Compound, Case, Functional, Bader charge of Hf (mean over 2 atoms 1.9 Å from the defect's centre) [e], Bader charge of O (one atom 2.6 Å from the defect's centre) [e], Bader charge of O (one atom 2.7 Å from the defect's centre) [e], Bader charge of Hf (one atom 2.7 Å from the defect's centre) [e], Bader charge of O (one atom 2.8 Å from the defect's centre) [e], Bader charge of O (mean over 2 atoms 2.9 Å from the defect's centre) [e]
m-HfO2, "vacancy–nitrogen complex (V_O–N_O), charge +1, on the O site with 3 Hf at 2.04 to 2.14 Å and the O site with 4 Hf at 2.14 to 2.25 Å", DFT-r2SCAN, 2.55, -1.35, -1.31, 2.63, -1.35, -1.32